formula & space group & system & method & density of states within about 0.2 eV of the Fermi energy [states/eV per atom] & spin polarisation of the electronic states near the Fermi level [%] & maximum spin magnetic moment on a single atom [μB] \\
\hline
TiVTe4 & P2/m & sheet, 2 layers thick & DFT-LDA & 0.662 & 32.38 & 0.894 \\